Crystal  Space group  Functional  Result
FeThO3F2  C2/c  r2SCAN  magnetic moment 0.00 μB per atom
NiMnO(AsO4)  C2/c  r2SCAN  D_calc 4.75 g/cm^3; crystal binding energy relative to isolated atoms 4.66 eV/atom
Dy3Cu4Ge4  Immm  PBE  D_calc 8.78 g/cm^3; E_hull (compound itself excluded from the hull) -30 meV atom⁻¹; density of states at the Fermi level 0.21 per eV per atom
CsMn2Zn2Sb3  P63/mmc  r2SCAN+rVV10  E_f -0.27 eV/atom